First-principles data

Task: estimate the r2SCAN+rVV10 result for the etch step (*O)3SiF + HF(g) → (*O)2SiF2 + *OH (HF breaking the Si-O back bond; once the site has reacted with 1 HF) on adsorbate-free α-quartz SiO2(0001) terminated by siloxane bridges (1.44 nm² surface cell).
Answer: ZPE(TS) − ZPE(adsorbed reactant) -0.06 eV, ZPE correction to ETS (referenced to the separated reactants) 0.00 eV, zero-point energy correction to the adsorption energy prior to reaction 0.07 eV and ΔZPE of reaction, from isolated reactants to product 0.08 eV

Q: What does RPBE give for Ge at the Σ5 (001) twist boundary in face-centred cubic Ir (one segregated atom for every 0.74 nm² of boundary) (remark: the same calculation in r2SCAN missed its lab check)?
A: The energy change on moving the solute from a substitutional site in bulk Ir to the most stable segregation site is -0.79 eV.

Q: What does DFT-r2SCAN give for cubic ZrN (zirconium nitride) (space group Fm-3m, No. 225) (tensile axis ∥ [110], all other σij = 0)?
A: The volume change at 15% tensile strain is 7.5 %, the volume change at 17.5% tensile strain is 8.8 % and the volume change at 20% tensile strain is 10.3 %.

Q: What does r2SCAN+rVV10 give for the reaction Al-N + CH3OH → Al-OCH3 + H-N of one molecule with one Al-N bond in amorphous AlN (at one 1.86 Å bond picked for a low transition state, with the attacked Al bonded to 4 N, and the leaving N to 4 Al at angles of 86°, 107° and 162° to the bond, in the product) (remark: a learned potential made the glass; other bonds change too; the molecule falls apart with no barrier; the attacked bond doesn't fully break)?
A: The q_Bader(attacked Al) is 2.43 e, the net Bader charge on the departing N is -2.12 e, the Bader charge on the O atom of the molecule is -1.43 e and the q_Bader(transferred H) is 0.42 e.

Q: What does binary-encounter-Bethe (BEB) theory on G0W0 levels//ωB97X-D3(BJ) give for gaseous ZnMe(OH) (name: hydroxo(methyl)zinc) (remark: not checked against measurements)?
A: The electron-impact ionization rate constant (Maxwellian EEDF, Te = 2 eV) is 1.4e-16 m³/s, the electron-impact ionization rate constant (Maxwellian EEDF, Te = 3 eV) is 1.3e-15 m³/s, the electron-impact ionization rate constant (Maxwellian EEDF, Te = 5 eV) is 9.2e-15 m³/s and the electron-impact ionization rate constant (Maxwellian EEDF, Te = 10 eV) is 5.1e-14 m³/s.

Task: estimate the DFT-r2SCAN result for a defect pair of O-site N and Hf-site Si in ordered Hf0.5Zr0.5O2 (space group Pc, No. 7) (polar orthorhombic phase, Hf and Zr in alternate (001) planes, charge +3, at a 3-fold site of O, C1 symmetry, atom: the defect's N, with 2 O and 1 Si as neighbours).
Answer: on-site force constant along the stiffest axis (all other atoms fixed) 33.5 eV/Å², intermediate principal value of the onsite force-constant tensor Φii (all other atoms clamped) 18.5 eV/Å² and self-force constant along the softest principal axis with the rest of the lattice frozen 16.3 eV/Å²

Q: What does DFT-r2SCAN give for an O atom (bonded to 3 In and 1 Zn; 3.69 Å from the defect) at interstitial H (charge -1; as H on metal; nearest metals In at 1.8 Å, In at 2.1 Å, In at 2.4 Å, Zn at 3.0 Å and Zn at 3.1 Å) in amorphous In-Zn oxide (In:Zn = 2:1) (remark: such values missed their lab check; a learned potential made the glass; usually not the lowest form at this charge)?
A: The NQCC C_Q for ¹⁷O is 4.07 MHz and the EFG asymmetry parameter η is 0.42.

Task: estimate the DFT (LDA) result for ZrO2 in the polar orthorhombic Pca2_1 structure with Mg replacing 3.12% of the cations and O vacancies on 1.56% (compensating) and 3.12% (uncompensated) of the O sites (no applied stress, one quasirandom Zr31MgO61 supercell, single-domain homogeneous reversal, Pbcm-mediated, O crossing from one side of the cation planes to the other) (remark: not checked against measurements).
Answer: switching barrier Eb 113.3 meV per formula unit, energy difference between the reversed and initial states at fixed dopant positions 15.7 meV per formula unit and Ps = ΔP/2 along the c axis 65.9 μC/cm2

Task: estimate the binary-encounter-Bethe (BEB) theory on G0W0 levels//ωB97X-D3(BJ) result for gaseous LaCl2(OEt) (name: dichloro(ethoxo)lanthanum) (remark: not checked against measurements).
Answer: maximum total ionisation cross section by electron impact 20.4 Å² and electron energy E_max at peak ionization cross section 71 eV

Task: estimate the DFT-HSE06 result for Ag at an interstitial site in baddeleyite-type hafnium oxide (charge 0, spin 1/2, about C1 symmetry, nucleus: O with 4 Hf at 2.06 to 2.38 Å and 1 Ag at 2.32 Å, 2.32 Å from the atom with the most spin) (remark: this charge is never the stable one).
Answer: a_iso(¹⁷O) -47.4 MHz, anisotropic ¹⁷O hyperfine coupling constant b (A∥ = a + 2b) -9.32 MHz, ¹⁷O nuclear quadrupole coupling e²Qq/h 1.04 MHz, EFG asymmetry parameter η 0.53, spin-up minus spin-down electron count in the atom's Voronoi cell 0.068 electrons and s-projected spin magnetization within the atom's PAW sphere 0.005 electrons

Task: estimate the LAK with a full core hole on r2SCAN geometries result for an O atom (neighbours Ga at 2.02 Å (which has 5 O), In at 2.11 Å (4 O), In at 2.14 Å (5 O); 2.54 Å from the defect) at an O vacancy (charge 0; the missing O was bonded to 2 In and 2 Ga; nearest metals Ga at 1.6 Å, In at 2.0 Å, In at 2.2 Å, Ga at 2.2 Å and Zn at 3.5 Å) in amorphous In-Ga-Zn oxide (In:Ga:Zn = 2:3:1) (1 eV broadening, energy scale calibrated to ZnO's measured peak) (remark: not checked against measurements; a learned potential made the glass).
Answer: O K-edge absorption intensity at the top of peak 1 of 3 (as a cross section) 0.90 Mb, O K-edge XAS peak cross-section (peak 2 of 3) 0.60 Mb and O K-edge XANES peak cross-section (peak 3 of 3) 0.41 Mb

Q: What does DFT-HSE06 give for a defect pair of substitutional Au and vanadium at an interstitial site in diamond cubic silicon (charge 0, spin 1, about C3v symmetry, nucleus: Si with 3 Si at 2.34 to 2.41 Å, 1 Au at 2.44 Å and 1 V at 2.74 Å, 2.74 Å from the atom with the most spin, mean of 3 alike) (remark: the isotropic part lacks core polarization)?
A: The isotropic hyperfine interaction with the ²⁹Si nucleus is 32.4 MHz and the b(²⁹Si) (A∥ = a + 2b) is 3.79 MHz.

Q: What does r2SCAN+rVV10//rev-vdW-DF2 give for atomic Ru adsorbed on Al/Ru-terminated RuAl(110) (remark: the same calculation in rev-vdW-DF2 missed its lab check; the slab's lower magnetic state isn't used)?
A: The ΔEf (reference: Ru(s)) is 1.58 eV.

Q: What does LAK on r2SCAN geometries give for a Zn atom (neighbours O at 1.89, 1.89 and 2.12 Å; H at 1.65 Å; nearest metal Ga at 2.89 Å; 1.65 Å from the defect) at an O vacancy holding one H (charge 0; as H on metal; the missing O was bonded to 2 Ga and 1 Zn; nearest metals Ga at 1.7 Å, Ga at 1.8 Å, Zn at 2.0 Å, Zn at 3.8 Å and In at 3.8 Å) in amorphous InGaZnO4 (remark: a learned potential made the glass; it may ionize in a larger cell; this form is never the stable one in HSE06)?
A: The s-projected atomic spin population (PAW sphere) is 0.008 electrons, the p spin population ρp inside the atom's PAW sphere is 0.014 electrons and the on-site d spin population (PAW sphere) is 0.012 electrons.

Task: estimate the DFT-HSE06 result for W on Ga's site with added F near the interface of amorphous HfO2 on amorphous InGaZnO4 (2.8 Å into the amorphous InGaZnO4 from interface 1) (remark: one site in one model; a lower state of another sort isn't counted; its depth differs with its charge; not checked against measurements).
Answer: F binding energy relative to interstitial F 5.0 Å into a-InGaZnO4, positive if bound, EF at the VBM of a-InGaZnO4 0.70 eV, F dissociation energy to interstitial F 5.0 Å into a-InGaZnO4, EF at mid-gap of a-InGaZnO4 0.70 eV and F binding energy relative to interstitial F 5.0 Å into a-InGaZnO4, positive if bound, EF at the CBM of a-InGaZnO4 0.70 eV

Task: estimate the DFT-r2SCAN result for a Zn atom (bonded to 4 O; 3.44 Å from the defect) (the higher in shift of 2 such) at an O vacancy holding two H (charge +2; as one H on metal and a hydroxyl; the missing O was bonded to 2 Ga and 1 Zn; nearest metals Zn at 1.7 Å, Ga at 1.8 Å, Ga at 3.0 Å, Ga at 3.1 Å and Ga at 3.6 Å) in amorphous oxide of Ga and Zn in the atomic ratio 1:1 (remark: not checked against measurements; a learned potential made the glass; includes a lasting rearrangement of the glass; without the cell's charged background, about 0.2 eV higher per unit of positive charge; with the core hole its sign may differ).
Answer: initial-state ΔBE(Zn 1s) vs. the Zn mean in the defect-free film 0.13 eV and defect-induced initial-state shift in the Zn 1s binding energy of the same atom 0.00 eV